DFT results

Task: estimate the DFT-LDA result for rhombohedral BaSrF4 (space group R-3m).
Answer: mean electron mass 0.49 m_e

Task: estimate the WC result for monoclinic AlGa2B3N6 (space group Cm) (remark: doubtful).
Answer: mean electron mass 0.42 m_e

Task: estimate the PBE+D3(BJ) result for monoclinic YCl3 (space group C2/m) (remark: doubtful).
Answer: mean electron mass 1.25 m_e

Q: What does r²SCAN+D3(BJ) give for rhombohedral Cs2PtCl3Br3 (space group R3m)?
A: The mean electron mass is 0.88 m_e.

Task: estimate the PBEsol+D3 result for a freestanding sheet of trigonal In2SeS (space group P-3m1) (1 ML).
Answer: mean electron mass 0.21 m_e

Task: estimate the DFT (PBE) result for orthorhombic KNaTaNbO6 (space group Pmm2) (remark: doubtful).
Answer: mean electron mass 0.42 m_e

Q: What does DFT (PBE) give for Cs3Rb3O2Br2 (space group Fmmm) (remark: doubtful: the gap is so narrow that the bands may be inverted)?
A: The mean electron mass is 0.32 m_e.

Task: estimate the PBEsol+D3(BJ) result for NaMgF3 (space group Cmcm).
Answer: mean electron mass 0.53 m_e